compound & space group & theory & remark & heat of formation [eV/atom] \\
\hline
orthorhombic AlB$_{4}$P$_{5}$ & Imm2 & SCAN & doubtful: it includes the strain energy of another functional's geometry & -0.39 \\
rhombohedral magnesium zinc aluminum selenide (MgZnAl$_{4}$Se$_{8}$) & R3m & HSE06 hybrid DFT & - & -0.96 \\